1. L10 NiCu, temperature: 600 K: r2SCAN (remark: metallic, and in good metals electrons carry most of the heat; the lattice part leaves out scattering by electrons, so may be too high) κ$_{L}$ 9.9 W/(m K), κ$_{L}$ (isotopically pure) 10 W/(m K), lattice thermal conductivity at a grain size of 100 nm 9.0 W/(m K), lattice contribution to the thermal diffusivity 2.6 mm²/s, constant-volume heat capacity 3.73 MJ/(m³ K), mode-heat-capacity-weighted average anharmonic linewidth as a percentage of frequency 2.6
2. CaAu$_{2}$O$_{4}$ (space group I4$_{1}$/a), temperature: 600 K: r2SCAN κ$_{L}$ 5.4 W/(m K), κ$_{L}$ (isotopically pure) 5.4 W/(m K), lattice thermal conductivity at a grain size of 100 nm 3.7 W/(m K), lattice contribution to the thermal diffusivity 1.8 mm²/s, constant-volume heat capacity 2.97 MJ/(m³ K), mode-heat-capacity-weighted average anharmonic linewidth as a percentage of frequency 2.3
3. I-Cu$_{2}$WSe$_{4}$, temperature: 300 K: r2SCAN+rVV10 κ$_{L}$ 4.6 W/(m K), κ$_{L}$ (isotopically pure) 4.7 W/(m K), lattice thermal conductivity at a grain size of 100 nm 3.0 W/(m K), lattice contribution to the thermal diffusivity 2.8 mm²/s, constant-volume heat capacity 1.66 MJ/(m³ K), mode-heat-capacity-weighted average anharmonic linewidth as a percentage of frequency 1.1
4. chalcopyrite MgSnP$_{2}$, temperature: 300 K: r2SCAN κ$_{L}$ along a 18 W/(m K), phonon thermal conductivity along b 18 W/(m K), κ$_{lat}$ (c axis) 22 W/(m K)
5. Li$_{3}$Sr$_{2}$C$_{6}$O$_{6}$N$_{6}$F (space group P6$_{3}$/m), temperature: 600 K: r2SCAN κ$_{L}$ 1.3 W/(m K), κ$_{L}$ (isotopically pure) 1.4 W/(m K), lattice thermal conductivity at a grain size of 100 nm 1.3 W/(m K), lattice contribution to the thermal diffusivity 0.41 mm²/s, constant-volume heat capacity 3.23 MJ/(m³ K), mode-heat-capacity-weighted average anharmonic linewidth as a percentage of frequency 7.2
6. FeNbTe3 (space group P21/m), at 600 K: r2SCAN+rVV10 κ$_{L}$ 2.1 W/(m K), κ$_{L}$ (isotopically pure) 2.1 W/(m K), lattice thermal conductivity at a grain size of 100 nm 1.6 W/(m K), lattice contribution to the thermal diffusivity 1.4 mm²/s, constant-volume heat capacity 1.53 MJ/(m³ K), mode-heat-capacity-weighted average anharmonic linewidth as a percentage of frequency 2.6
7. Sr$_{2}$SnS$_{4}$ (space group Ama2), temperature: 300 K: r2SCAN+rVV10 κ$_{L}$ along a 0.67 W/(m K), phonon thermal conductivity along b 0.60 W/(m K), κ$_{lat}$ (c axis) 0.79 W/(m K)
8. La₃AgSnS₇ (space group P6₃), T = 600 K: r2SCAN κ$_{L}$ 0.91 W/(m K), κ$_{L}$ (isotopically pure) 0.91 W/(m K), lattice thermal conductivity at a grain size of 100 nm 0.77 W/(m K), lattice contribution to the thermal diffusivity 0.54 mm²/s, constant-volume heat capacity 1.69 MJ/(m³ K), mode-heat-capacity-weighted average anharmonic linewidth as a percentage of frequency 4.8
9. alpha-SnS (space group Pnma), at 600 K: r2SCAN+rVV10 phonon thermal conductivity along b 2.0 W/(m K)
10. CaPd(BO$_{3}$)$_{2}$ (space group R$\bar{3}$), temperature: 300 K: r2SCAN κ$_{L}$ along a 17 W/(m K), phonon thermal conductivity along b 17 W/(m K), κ$_{lat}$ (c axis) 8.2 W/(m K)
11. σ-Ni2P2O7 (space group P21/c), at 300 K: r2SCAN+U κ$_{L}$ along a 3.8 W/(m K), phonon thermal conductivity along b 3.5 W/(m K), κ$_{lat}$ (c axis) 3.2 W/(m K)
12. RbLaS₂ (space group R-3m), T = 600 K: r2SCAN+rVV10 κ$_{L}$ along a 1.9 W/(m K), phonon thermal conductivity along b 1.9 W/(m K), κ$_{lat}$ (c axis) 1.1 W/(m K)
13. La$_{2}$Mo$_{3}$O$_{12}$ (space group C2/c), temperature: 600 K: r2SCAN κ$_{L}$ 1.1 W/(m K), κ$_{L}$ (isotopically pure) 1.1 W/(m K), lattice thermal conductivity at a grain size of 100 nm 1.0 W/(m K), lattice contribution to the thermal diffusivity 0.42 mm²/s, constant-volume heat capacity 2.49 MJ/(m³ K), mode-heat-capacity-weighted average anharmonic linewidth as a percentage of frequency 7.3
14. LaYO2Se (space group P21/m), at 600 K: r2SCAN κ$_{L}$ along a 1.8 W/(m K), phonon thermal conductivity along b 4.2 W/(m K), κ$_{lat}$ (c axis) 2.6 W/(m K)
15. TlYTe$_{2}$ (space group R$\bar{3}$m), temperature: 300 K: r2SCAN+rVV10 κ$_{L}$ along a 1.4 W/(m K), phonon thermal conductivity along b 1.4 W/(m K), κ$_{lat}$ (c axis) 1.3 W/(m K)
16. Lu4Hf3O12 (space group P-1), at 300 K: r2SCAN κ$_{L}$ along a 5.7 W/(m K), phonon thermal conductivity along b 6.4 W/(m K), κ$_{lat}$ (c axis) 4.9 W/(m K)
17. Mg6MnVO8 (space group P4/mmm), at 300 K: r2SCAN+U κ$_{L}$ along a 28 W/(m K), phonon thermal conductivity along b 28 W/(m K), κ$_{lat}$ (c axis) 24 W/(m K)
18. Ba$_{3}$MgUS$_{6}$ (space group R$\bar{3}$c), temperature: 300 K: r2SCAN+rVV10 κ$_{L}$ along a 1.9 W/(m K), phonon thermal conductivity along b 1.9 W/(m K), κ$_{lat}$ (c axis) 2.5 W/(m K)
19. Sc$_{4}$SbN$_{3}$ (space group P6$_{3}$/mmc), temperature: 300 K: r2SCAN (remark: metallic, and in good metals electrons carry most of the heat; the lattice part leaves out scattering by electrons, so may be too high) κ$_{L}$ 10 W/(m K), κ$_{L}$ (isotopically pure) 11 W/(m K), lattice thermal conductivity at a grain size of 100 nm 7.7 W/(m K), lattice contribution to the thermal diffusivity 4.3 mm²/s, constant-volume heat capacity 2.40 MJ/(m³ K), mode-heat-capacity-weighted average anharmonic linewidth as a percentage of frequency 0.94
20. Ba$_{3}$Hf$_{2}$O$_{7}$ (space group I4/mmm), temperature: 300 K: r2SCAN κ$_{L}$ 4.3 W/(m K), κ$_{L}$ (isotopically pure) 4.3 W/(m K), lattice thermal conductivity at a grain size of 100 nm 3.2 W/(m K), lattice contribution to the thermal diffusivity 1.9 mm²/s, constant-volume heat capacity 2.22 MJ/(m³ K), mode-heat-capacity-weighted average anharmonic linewidth as a percentage of frequency 2.7
21. MgAl$_{2}$Se$_{2}$S$_{2}$ (space group R$\bar{3}$m), temperature: 300 K: r2SCAN+rVV10 κ$_{L}$ 16 W/(m K), κ$_{L}$ (isotopically pure) 17 W/(m K), lattice thermal conductivity at a grain size of 100 nm 8.6 W/(m K), lattice contribution to the thermal diffusivity 9.5 mm²/s, constant-volume heat capacity 1.63 MJ/(m³ K), mode-heat-capacity-weighted average anharmonic linewidth as a percentage of frequency 0.98
22. BiGeSbO$_{6}$ (space group P312), temperature: 300 K: r2SCAN κ$_{L}$ 6.3 W/(m K), κ$_{L}$ (isotopically pure) 6.4 W/(m K), lattice thermal conductivity at a grain size of 100 nm 4.6 W/(m K), lattice contribution to the thermal diffusivity 2.6 mm²/s, constant-volume heat capacity 2.43 MJ/(m³ K), mode-heat-capacity-weighted average anharmonic linewidth as a percentage of frequency 1.4
23. AgPt$_{2}$Se$_{3}$ (space group P$\bar{3}$m1), temperature: 600 K: r2SCAN κ$_{L}$ 0.98 W/(m K), κ$_{L}$ (isotopically pure) 0.99 W/(m K), lattice thermal conductivity at a grain size of 100 nm 0.86 W/(m K), lattice contribution to the thermal diffusivity 0.50 mm²/s, constant-volume heat capacity 1.96 MJ/(m³ K), mode-heat-capacity-weighted average anharmonic linewidth as a percentage of frequency 3.8
24. Gd2WO6 (space group P212121), at 600 K: r2SCAN κ$_{L}$ along a 1.8 W/(m K), phonon thermal conductivity along b 1.8 W/(m K), κ$_{lat}$ (c axis) 1.9 W/(m K)